Simulation summary

AlBN2 (space group P3m1, no. 156), V_N^× (next to 1 B), (0001)-oriented, in-plane biaxial strain of -1%, supercell size 36 atoms / PBEsol / largest displacement of a host atom: 0.165 Å
TiTaCo6 (space group P4/mmm, no. 123) / PBE / near-Fermi-level density of states (DOS, window half-width ≈ 0.4 eV): 1.152 states/eV per atom
rutile-type ZrO2 (space group P42/mnm), (100) surface, 4.9 Å film / HSE06@PBE / computed E_g: 6.03 eV; vs measured: bulk ZrO2 (phase not stated): band gap = 5.8 eV
C15 YIr2, Hf_Y, 1 out of 8 / MS2 / near-Fermi-level density of states (DOS, window half-width ≈ 0.4 eV): 0.762 states/eV per atom
Nb2Cr2CN (space group P21/m, no. 11), (010) facet, d_slab = 6.1 Å / r²SCAN+rVV10 (remark: doubtful: a missing or small moment may come from starting with too little spin, or none) / workfunction: 3.85 eV
WMoS2Te2 (space group P3m1), neutral Li interstitial, 24-atom cell, from the pure elements / rev-vdW-DF2 / energy of formation: -1.17 eV
LiCrPBr (space group P3m1, no. 156), (11-20) facet, d_slab = 7.0 Å / r2SCAN / ionization potential (IP): 4.88 eV
CsRbAgSbCl6 (space group F-43m) / LDA / m_e*: 0.35 m_e
TiTa2W3 (space group P2/m, no. 10) / r2SCAN / computed E_g: 0.00 eV
PdNi2 (space group I4/mmm, no. 139) / PBE (remark: without LO-TO splitting) / top zone-centre optical mode: 241 1/cm
niobium pentoxide (space group Pmmn, no. 59), (010) facet, d_slab = 19.3 Å / r2SCAN / γ_surf: 0.80 J m⁻²
germanium telluride (space group Cm, no. 8), Ge_Te^×, biaxially strained by -1.6% in the (10-10) plane, supercell of 32 atoms, germanium-rich / PBEsol / energy of formation: 1.09 eV
zinc-blende copper(I) bromide, (110) facet, d_slab = 8.1 Å / revPBE / ionization potential (IP): 4.47 eV
In2Ga2BAlAs6 (space group Cm, no. 8) / r2SCAN / direction-averaged hole mass m_h (harmonic mean): 0.122 m_e
Cd3SSe2 (space group I-4m2), (100) surface, 8.6 Å film / Stillinger-Weber (force field) / γ_surf: 0.82 J m⁻²
Bi3SbSe3Te3 (space group Pm, no. 6) / LDA (remark: doubtful: the gap is so narrow that the bands may be inverted) / direction-averaged hole mass m_h (harmonic mean): 0.100 m_e
3C-silicon carbide (space group F-43m, no. 216), B_Si, 1 out of 27 / GFN1-xTB (tight binding) / computed maximum gap around the Fermi energy: 1.909 eV / computed energy of the lowest unoccupied state relative to the highest occupied state: 0.000 eV; vs measured: undoped SiC (3C, F-43m): band gap = 2.4 eV (300 K)
CaCdZn2O4 (space group Amm2, no. 38) / PBEsol (remark: doubtful) / mean clamped-ion dielectric constant: 5.087 / long-wavelength index of refraction (isotropic average): 2.256
In4PN3 (space group P-43m, no. 215), Te_P, 1 out of 4 / r2SCAN (remark: doubtful) / substitution energy: 0.84 eV
alpha-bismuth oxide, (010) facet, d_slab = 8.1 Å / PBEsol / computed E_g: 2.35 eV; vs measured: bulk Bi2O3 (α, monoclinic, P21/c): band gap = 2.8 eV
VTaC2 (space group P-6, no. 174) / PBE / heat of formation: -0.01 eV/atom
SnGeSeTe (space group R3m, no. 160), (11-20) facet, d_slab = 8.5 Å / PBE / γ_surf: 0.20 J m⁻²
Co2AlPb2 (space group P-3m1, no. 164) / LDA (remark: without LO-TO splitting) / top zone-centre optical mode: 380 1/cm
TaHfSe4 (space group P2/m, no. 10) / PBE+D3(BJ) / cell volume per atom: 22.4 Å^3/atom